DFT results

crystal & space group & case & method & work function [eV] \\
\hline
Mn$_2$ErSi$_2$ & I4/mmm, #139 & (116) surface plane & r2SCAN & 3.86 \\
Hf$_6$ON$_2$ & P$\bar{3}$1m, #162 & (2$\bar{1}$$\bar{1}$2) surface plane & r2SCAN & 2.99 \\